First-principles data

monoclinic HfO2 (space group P21/c), Sc on Hf's site next to W on Hf's site, charge -1, spin 1, about C1 symmetry, nucleus: Hf with 7 O at 2.04 to 2.25 Å, 3.42 Å from the atom with the most spin; PBEsol on HSE06 geometries; site spin magnetisation (Voronoi-cell integration) 0.012 electrons
Ir_3 on unpassivated Si(100) p(2×2) (buckled-dimer reconstruction), lowest-energy motif found, surface reactions not excluded; rev-vdW-DF2 (remark: the same calculation in r2SCAN+rVV10 missed its lab check; an atom lies within the surface; the lowest form lies wholly beneath the top layer; it reacts with the surface, and a lower structure may well be missing); E_b = [n E_adatom/slab − E_cluster/slab − (n − 1) E_slab]/n 0.30 eV; E/atom above the bulk metal -0.04 eV
(111) face of bare nickel, ordered monolayer of the phosphonic acid C7H9O3P (R-PO(OH)2 → RPO3H* + ½ H2, R = benzyl), 3.21 molecules/nm², 1 per cell; rev-vdW-DF2 (remark: this kind of calculation missed its lab check); d_SAM (top uncoated-surface atom to top adsorbate atom, excl. H) 6.7 Å
a-InGaO (In:Ga = 2:1), O atom (neighbours Ga at 1.81 Å (which has 4 O), Ga at 1.91 Å (5 O), In at 2.18 Å (7 O); 3.74 Å from the defect) at an O vacancy holding one H (charge -1; as H on metal; the missing O was bonded to 1 In and 2 Ga; nearest metals In at 1.7 Å, Ga at 1.9 Å, Ga at 2.4 Å, In at 3.2 Å and Ga at 3.4 Å); r2SCAN (remark: not checked against measurements; a learned potential made the glass; it may ionize in a larger cell; metals trap two of the electrons, and in HSE06 such forms are almost never as stable as charge +1; without the cell's charged background, about 0.2 eV higher per unit of positive charge; with the core hole its sign may differ); O 1s binding energy shift in the initial-state approximation, relative to the O mean in the pristine film -0.14 eV; initial-state O 1s core-level shift (CLS) from the same atom's binding energy in the pristine structure -0.40 eV
zinc-blende SiGe, B–O defect pair (B_Si–Oᵢ), an ordered alloy, charge -1, C1 but nearly Cs symmetry, local vibrational mode: the 4th highest of 6; r2SCAN (remark: the structure may be metastable in r2SCAN); ν_harm 540 cm^-1; harmonic vibrational frequency with the defect's ¹¹B replaced by ¹⁰B 565 cm^-1
reaction Al(CH3CH(CH2)CH3)3(g) + 1/4 [CuCl]4(g) → Cu(s) + Al(CH3CH(CH2)CH3)2Cl(g) + CH3C(CH2)CH3(g) + 1/2 H2(g); rev-vdW-DF2 (remark: this method missed its lab check, putting depositions too far uphill); E_elec(products) − E_elec(reactants) -0.64 eV; ΔG at 200 °C with each gas at 1 bar -1.65 eV; ΔG at 300 °C with each gas at 1 bar -1.83 eV; ΔG at 400 °C with each gas at 1 bar -2.02 eV
Ir(100) surface reaction Ir(acac)3* → Ir(CH₃C(O)CHC(CH₂)O)(acac)2* + H*, acac: acetylacetonate; RPBE//rev-vdW-DF2 (remark: this method puts whole depositions too far uphill); Δ_rE for separately adsorbed species -0.23 eV
α-cristobalite SiO₂(101) slab with 4.9 single Si–OH groups per square nanometer of surface, reaction O-H* + O-Sn(NMe2)3* → (O)2Sn(NMe2)2* + HNMe2 (later ligand exchange; following O-H* + Sn(NMe2)4 → O-Sn(NMe2)3* + HNMe2; the grafted Sn is bonded to one O of the surface), 1.63 nm² supercell; rev-vdW-DF2//r2SCAN+rVV10 (remark: not checked against measurements); E(separated products) − E(initial state) 0.08 eV; ΔE_rxn to the separated products at the best site found -0.05 eV; reaction energy to the bound products, pre-desorption -0.16 eV; desorption energy of the gaseous byproduct 0.23 eV
c-BN, Ni substituting for B, charge +1, spin 1, about Cs symmetry, nucleus: N with 4 B at 1.55 to 1.57 Å, 3.97 Å from the atom with the most spin, mean of 2 alike; HSE06; ¹⁴N isotropic hyperfine coupling constant 2.20 MHz; ¹⁴N anisotropic hyperfine constant b (A∥ = a + 2b) 0.69 MHz; ¹⁴N quadrupole coupling constant e²qQ/h -0.20 MHz; quadrupolar asymmetry parameter η_Q 0.57; site spin magnetisation (Voronoi-cell integration) 0.019 electrons; s contribution to the site's PAW-sphere spin magnetisation 0.002 electrons
a-Si₃N₄ surface model with 4.3 NH₂ sites and 4.3 NH sites per nm², etch step (*N)3Si(OH) + H2O(g) + H2O(g) → (*N)2Si(OH)2 + *NH + H2O(g) (H2O breaking the Si-N back bond, with a second H2O as the proton's relay), 1.16 nm² slab cell, reaction at the Si with starting bonds of 1.65 Å to O and 1.73, 1.78 and 1.79 Å to N, of which the 1.78 Å one is cleaved; transition-state theory on RPBE//r2SCAN+rVV10 (remark: r2SCAN+rVV10 missed its lab check on barriers; a higher saddle may lie on the way; its edge-sharing tetrahedra may be unusually reactive; one patch of a glass that a learned potential made; one site of one small amorphous model; the surface is metastable, as it has a lower form); log10 of the rate constant in s⁻¹ for reaction from the adsorbed state at 25 °C -18.7; log10 of the rate constant in s⁻¹ for reaction from the adsorbed state at 250 °C -5.8; log10 of the rate constant in s⁻¹ for reaction from the adsorbed state at 600 °C 1.0
InGaAs₂, lattice In atom given an initial recoil energy, ZB with CuAu ordering, 4 As nearest neighbours, 144-atom cell, 0 K, PKA direction [-0.48 -0.73 1], 14° off the nearest-neighbour bond, straight-line miss distance 0.6 Å at the As atom 2.5 Å ahead, single run at 10.9 eV; r2SCAN molecular dynamics; PKA displacement at t = 7.85 fs 0.33 Å; PKA displacement at t = 10.56 fs 0.44 Å; PKA displacement at t = 16.32 fs 0.66 Å; PKA displacement at t = 23.13 fs 0.87 Å; PKA displacement at t = 34.17 fs 1.08 Å; PKA displacement at t = 50.65 fs 1.24 Å
a-HfO₂-coated a-In₃GaZn₂O₈, O atom (bonded to 2 Al at 1.78 to 1.82 Å and 1 Zn at 1.88 Å; bonded to the added Al; 1.2 Å into the amorphous HfO2 from the interface) at an O vacancy with 2 Al in place of 2 Hf beside it (charge 0; 1.1 Å into the amorphous HfO2 from the interface) in a stack; r2SCAN ΔSCF on HSE06 geometries (remark: atoms' shifts narrowly missed their lab check; one small model of the interface; includes a wider rearrangement of the stack; atoms move off their sites); O 1s binding energy shift with respect to the same atom without the defect -0.11 eV